Computed values

| compound | space group | case | theory | electron work function [eV] |
|---|---|---|---|---|
| MoNi₂Si₂(100) slab | P4/mbm | 13.4 Å film | r2SCAN | 5.19 |